Computed values

formula, space group, method, magnetization M [μB/atom]
Ag3ZnO2, #157, r2SCAN, 0.00
Cr4B, #186, r2SCAN, 0.00
Y2PtP2S, #147, r²SCAN+rVV10, 0.00
Bi2PdHfO6, P1, r²SCAN+rVV10, 0.00